DFT results

HSE06-D3(BJ)//r2SCAN+rVV10 gives the etch step Cl(g) → Cl (on the site's own Si), with the surface's Si-Si and Si-Si (the named bond) parted (the first reaction of Cl• near the Si-Si back bond of (*Si)2SiCl2; once the site has reacted with 1 Cl2) on Si(111), with one Cl on each top Si atom (1.15 nm² cell) (remark: not checked against measurements; an adsorbed atom starts beneath the surface; includes the strain of a crowded layer; without the halogen atom's spin-orbit coupling) an adsorption energy before reaction (negative if bound) of -0.31 eV.
r2SCAN+rVV10 predicts that the etch step (*O)3Si(OH) + HCl(g) → (*O)2SiCl(OH) + *OH (HCl breaking the Si-O back bond) on amorphous SiO2 surface with an OH density of 4.1 nm⁻² (at a site where one Si atom starts bonded to O at 1.60, O at 1.63, O at 1.64, O at 1.64 Å, 1.45 nm² cell) (remark: not checked against measurements; one patch of a glass that a learned potential made; one site of one small amorphous model; the surface is metastable, as it has a lower form) has an adsorption energy before reaction (negative if bound) of -0.36 eV, a reaction energy (from the separated reactants to the product) of -0.55 eV and a reaction energy (from the separated reactants to the product, at the best site found) of -1.08 eV.